chlorinated (-111) surface of monoclinic HfO₂ with terminal and bridging Cl coverages of 2.3 and 6.9 nm⁻², respectively, RuO4 adsorbed, 1.31 nm² cell / r2SCAN+rVV10 (remark: not checked against measurements; includes the strain of a crowded layer) / adsorption energy of the intact molecule, negative when bound -0.37 eV